Crystal; Symmetry; Case; Method; Remark; Result; measured
GeSn6C; R3m; -; r2SCAN; -; "a-axis length 4.362 angstrom; lattice parameter c 43.19 angstrom; ρ 5.577 g/cm^3; average nearest-neighbour interatomic distance 2.582 angstrom; shortest C nearest-neighbour distance 2.168 angstrom; maximum distance from C to its first-shell neighbors 2.168 angstrom"; -
La2NiO4; I4/mmm; +3.6% [100]/[001] shear strain; BEEF-vdW; not the ground state; "density of states N(E) averaged over approximately EF ± 0.2 eV 0.288 states/eV per atom; degree of spin polarisation around EF -59.32 %; maximum atom-resolved spin moment 1.018 μB; energy relative to the unstrained structure 3.240 meV per atom"; unstrained La2NiO4 (phase not stated): ordered moment 1.68 μB (for Ni, neutron diffraction)